Calculations on Mn3Cu2O8 (C2/m) with r2SCAN+rVV10 yield a ΔHf of -1.66 eV atom⁻¹.
Calculations on KNb2CTe2 (P-3m1) with r2SCAN meta-GGA yield a ΔHf of -0.58 eV atom⁻¹.
Calculations on Pt2CoFe (P4/mmm) with DFT (PBE) yield a total magnetic moment per atom of 1.40 μB per atom.
With r2SCAN+U, we obtain for namansilite (MnNaSi2O6) a total magnetic moment per atom of 0.40 μB per atom.